First-principles data

- amorphous form of InGaZnO4, O atom (bonded to 1 Ga and 2 Zn; 2.68 Å from the defect) at an O vacancy holding two H (charge 0; as two H on metals; the missing O was bonded to 1 Ga and 2 Zn; nearest metals Zn at 1.5 Å, Zn at 2.7 Å, Zn at 2.8 Å, Zn at 3.5 Å and Ga at 3.5 Å): HSE06 on r2SCAN geometries (remark: such values missed their lab check; a learned potential made the glass; the structure isn't a minimum in HSE06; includes a lasting rearrangement of the glass) nuclear quadrupole coupling constant C_Q of ¹⁷O -4.26 MHz
- C-doped t-Hf0.5Zr0.5O2 (P42/nmc, 3.12% C on cation sites), stress-free, one quasi-random Zr16Hf15CO64 cell: hybrid DFT (HSE06) (remark: not checked against measurements; the tetragonal cell is distorted, and is tetragonal only on average) min(apc, bpc, cpc) 5.082 Å, intermediate axis length of the pseudocubic unit cell 5.094 Å, largest pseudocubic lattice parameter 5.219 Å
- OH- and NH-terminated β-Si3N4(0001) (6.0 OH/nm², 6.0 NH/nm²), reaction N-H* + Hf(NMe2)4 → N-Hf(NMe2)3* + HNMe2 (Hf(NMe2)4 = tetrakis(dimethylamido)hafnium) at a full inhibitor layer of (dimethylamino)trimethylsilane (bound by SiMe3(NMe2) + H* → SiC3H9* + C2H7N; 2.0 per nm²), less one molecule per cell,, 1.50 nm² cell: optB88-vdW//r2SCAN+rVV10 (remark: not checked against measurements; an unconfirmed saddle; other bonds change too; the slab has a lower form) ETS − E(separated reactants) -0.22 eV, activation barrier relative to the adsorbed state 1.35 eV, shift of the transition-state energy by the inhibitor, inhibited less uninhibited surface, each at its best site 0.28 eV
- CCH2CH2CCCH2CHC* dissociation to CCH2CH2CCCHCHC* + H* at the (111) surface of iridium: rev-vdW-DF2 (remark: not checked against measurements) ΔrE for separately adsorbed species 0.07 eV
- gas-phase reaction MoOF4 + Si(OH)2(OSiH3)2 → MoO(OSi(OH)(OSiH3)2)F3 + HF, second reactant: a molecular model of a geminal silanol; surface modeled: silica: ωB97M-V//ωB97X-D3(BJ) (remark: not checked against measurements; the new group bends back onto the metal, which a surface may not allow) heat of reaction ΔH at 298 K -11.1 kJ/mol, Gibbs free energy of reaction at 100 °C and 1 bar 7.9 kJ/mol, Gibbs free energy of reaction at 200 °C and 1 bar 13.2 kJ/mol, Gibbs free energy of reaction at 300 °C and 1 bar 18.5 kJ/mol, Gibbs free energy of reaction at 400 °C and 1 bar 23.7 kJ/mol
- the reaction Rh(C2H4)2Cp(g) + 3/2 Al(CH3)2Cl(g) → RhAl(s) + 1/2 AlCl3(g) + CpH(g) + 2 C2H4(g) + 3/2 C2H2(g) + 5/2 H2(g): r2SCAN+rVV10//rev-vdW-DF2 (remark: this method missed its lab check, putting depositions too far uphill) reaction energy without zero-point or thermal corrections 3.63 eV, Gibbs free energy of reaction at 200 °C and 1 bar partial pressure of each gas 0.06 eV, Gibbs free energy of reaction at 300 °C and 1 bar partial pressure of each gas -0.56 eV, Gibbs free energy of reaction at 400 °C and 1 bar partial pressure of each gas -1.17 eV
- a 3-layer stack of InSe in AbbA BccB CbbC stacking, sites lettered from the bottom, anions in capitals: DFT (LDA) (remark: not checked against measurements) lattice constant (fixed at the monolayer value) 3.951 Å, electrostatic potential jump from the vacuum below to the vacuum above -14.4 mV, 2D electric polarization along the upward surface normal -0.128 pC/m
- Nb lattice-matched in-plane to an Pd(100) substrate: DFT-PBEsol (remark: the same calculation in r2SCAN+rVV10 missed its lab check on wetting) differential formation energy per atom of monolayer 1, unstrained bulk metal reference (wetting if negative) 0.03 eV, energy change per atom on transferring metal from its unstrained bulk to monolayer 2 -0.33 eV, energy change per atom on transferring metal from its unstrained bulk to monolayer 3 0.30 eV, difference in surface energy between the 1 ML-covered and clean substrate, film atoms referenced to the bulk metal 0.07 J m⁻², first-monolayer subsurface energy relative to the surface overlayer, per atom (negative if burial is favoured) -1.26 eV